According to r²SCAN + transition-state theory, hydrogen interstitial (H_i) in amorphous InGaZnO4 (structure 6, 168 atoms per cell) (remark: a learned potential made the glass; not checked against measurements) has a kinetic isotope effect for diffusion, DH/DD, at 100 °C of 3.8, a kinetic isotope effect for diffusion, DH/DD, at 200 °C of 2.6, a kinetic isotope effect for diffusion, DH/DD, at 300 °C of 2.0 and a kinetic isotope effect for diffusion, DH/DD, at 400 °C of 1.8.